Computed values

[r²SCAN] La2Hf2O5S2 in I4/mmm, tetragonal: vibrational free energy at 50 K = 52 meV per atom, vibrational free energy at 100 K = 50 meV per atom, vibrational free energy at 200 K = 38 meV per atom, vibrational free energy at 298 K = 17 meV per atom, vibrational free energy at 600 K = -87 meV per atom, vibrational free energy at 1000 K = -282 meV per atom
[r²SCAN] TeO2 (tellurium dioxide) in Fdd2, orthorhombic: vibrational free energy at 50 K = 62 meV per atom, vibrational free energy at 100 K = 59 meV per atom, vibrational free energy at 200 K = 46 meV per atom, vibrational free energy at 298 K = 26 meV per atom, vibrational free energy at 600 K = -73 meV per atom, vibrational free energy at 1000 K = -260 meV per atom
[r²SCAN] NASICON-type SrTi4(PO4)6: vibrational free energy at 50 K = 93 meV per atom, vibrational free energy at 100 K = 91 meV per atom, vibrational free energy at 200 K = 84 meV per atom, vibrational free energy at 298 K = 71 meV per atom, vibrational free energy at 600 K = -1 meV per atom, vibrational free energy at 1000 K = -148 meV per atom
[r2SCAN+rVV10] K2NiF4-type Cs2CdCl4 in I4/mmm: vibrational free energy at 50 K = 18 meV per atom, vibrational free energy at 100 K = 10 meV per atom, vibrational free energy at 200 K = -20 meV per atom, vibrational free energy at 298 K = -62 meV per atom, vibrational free energy at 600 K = -235 meV per atom, vibrational free energy at 1000 K = -524 meV per atom
[r²SCAN] Zr4CuP in P4/mcc, tetragonal: vibrational free energy at 50 K = 31 meV per atom, vibrational free energy at 100 K = 28 meV per atom, vibrational free energy at 200 K = 10 meV per atom, vibrational free energy at 298 K = -18 meV per atom, vibrational free energy at 600 K = -149 meV per atom, vibrational free energy at 1000 K = -381 meV per atom
[r²SCAN] Cu4ZnFeGe2S8 in Amm2, orthorhombic: vibrational free energy at 50 K = 39 meV per atom, vibrational free energy at 100 K = 36 meV per atom, vibrational free energy at 200 K = 20 meV per atom, vibrational free energy at 298 K = -6 meV per atom, vibrational free energy at 600 K = -127 meV per atom, vibrational free energy at 1000 K = -346 meV per atom
[r²SCAN] Sr2LaSbO6 in R-3, rhombohedral: vibrational free energy at 50 K = 54 meV per atom, vibrational free energy at 100 K = 51 meV per atom, vibrational free energy at 200 K = 38 meV per atom, vibrational free energy at 298 K = 16 meV per atom, vibrational free energy at 600 K = -89 meV per atom, vibrational free energy at 1000 K = -286 meV per atom
[r2SCAN+U] GaCrV2O6 in R3, rhombohedral: vibrational free energy at 50 K = 72 meV per atom, vibrational free energy at 100 K = 71 meV per atom, vibrational free energy at 200 K = 65 meV per atom, vibrational free energy at 298 K = 52 meV per atom, vibrational free energy at 600 K = -22 meV per atom, vibrational free energy at 1000 K = -175 meV per atom